Calculated properties

compound & space group & method & magnetic moment [μB per atom] \\
\hline
hexagonal Sr3Al2Ge3 & P-62m & r2SCAN & 0.00 \\
orthorhombic Gd3CuSi3 & Imm2 & r2SCAN & 3.27 \\
monoclinic PdTa2Se6 & C2/m & r2SCAN+rVV10 & 0.00 \\
monoclinic VSe4 & C2/c & r2SCAN+rVV10 & 0.20 \\
PbHfF6 & R-3 & PBE & 0.00 \\
Pb2GaSbO6 & Fm-3m & r2SCAN & 0.00 \\
RhIrB2 & P-6m2 & r2SCAN & 0.00 \\
hexagonal Fr2MnTeO6 & P-6m2 & r2SCAN+U & 0.00 \\
orthorhombic Cs2CuPaS4 & Fddd & r2SCAN+rVV10 & 0.00 \\
cubic Cs3KAg4 & Pm-3m & PBE & 0.00 \\
FeNbO4 & I41md & r2SCAN+rVV10 & 0.00 \\
rhombohedral Na2Hf(OH)6 & R-3 & r2SCAN+rVV10 & 0.00 \\
orthorhombic ScTi2Se4 & Cmmm & r2SCAN & 0.00 \\
BaInI3 & R3c & r2SCAN+rVV10 & 0.00 \\
NaMgSb & P63mc & r2SCAN & 0.00 \\
monoclinic Ba2SrI5Br & Pm & r2SCAN+rVV10 & 0.00 \\
tetragonal Na2SrSbH & P4/mbm & HSE06 & 0.00 \\
hexagonal potassium lithium sulfate & - & r2SCAN0 & 0.00 \\
tetragonal Ni2Be2Si & I4/mmm & r2SCAN & 0.00 \\
hexagonal EuCo2Al9 & P6/mmm & PBE & 0.58 \\
trigonal LaEuO2S & P3m1 & r2SCAN & 1.20 \\
tetragonal gadolinium aluminate (GdAlO3) & I4/mcm & r2SCAN & 0.00 \\
hexagonal YZrAl3C4 & P63mc & r2SCAN & 0.00 \\
orthorhombic MgMn5As4 & Ima2 & r2SCAN & 0.00 \\
orthorhombic RhTe2I & Pca21 & PBE+D3 & 0.00 \\
tetragonal Sr3FeO4Cl & P4/nmm & r2SCAN & 0.00 \\
tetragonal HfTaRh2 & I4/mmm & PBE & 0.00 \\
orthorhombic MnBrCl & P212121 & r2SCAN+U+rVV10 & 0.00 \\
orthorhombic BaU3Te5 & Cmcm & PBE & 1.06 \\
trigonal Os7IrB2 & P3m1 & PBE & 0.00 \\
orthorhombic K2NaScP2 & Ibam & r2SCAN & 0.00 \\
cubic ScCo2Zn & Fm-3m & r2SCAN & 0.00 \\